Computed values

r2SCAN run on tetragonal Gd2Sc2Ge2C (space group I4/mmm) finished: nearest neighbours (Sc–C) = 2.20 Å, nearest neighbours (Gd–C) = 2.52 Å, nearest neighbours (Sc–Ge) = 2.98 Å
r2SCAN+rVV10 run on monoclinic Rb5Br2Cl3 (space group C2/m) finished: nearest neighbours (Rb–Cl) = 3.11 Å, nearest neighbours (Rb–Br) = 3.53 Å
r2SCAN+rVV10 run on C14H15N5S (space group P-1) finished: nearest neighbours (C–H) = 1.08 Å, nearest neighbours (N–N) = 1.29 Å, nearest neighbours (C–N) = 1.31 Å, nearest neighbours (C–C) = 1.38 Å, nearest neighbours (C–S) = 1.73 Å
r2SCAN+U run on rhombohedral YCrO3 (space group R-3c) finished: nearest neighbours (Cr–O) = 1.96 Å, nearest neighbours (Y–O) = 2.21 Å
r2SCAN run on monoclinic CaCuScS3 (space group P21/m) finished: nearest neighbours (Cu–S) = 2.29 Å, nearest neighbours (Sc–S) = 2.56 Å, nearest neighbours (Ca–S) = 2.85 Å
r2SCAN run on tetragonal HfZr12Zn3 (space group P4/mmm) finished: nearest neighbours (Zr–Zr) = 3.04 Å, nearest neighbours (Zr–Zn) = 3.06 Å, nearest neighbours (Hf–Zr) = 3.11 Å
r2SCAN run on cubic TiFeCuGa (space group F-43m) finished: nearest neighbours (Fe–Ga) = 2.57 Å, nearest neighbours (Ti–Cu) = 2.57 Å, nearest neighbours (Ti–Fe) = 2.57 Å
r2SCAN run on orthorhombic Sr3Zn3Ge2 (space group Cmcm) finished: nearest neighbours (Zn–Ge) = 2.50 Å, nearest neighbours (Sr–Zn) = 3.19 Å, nearest neighbours (Sr–Ge) = 3.26 Å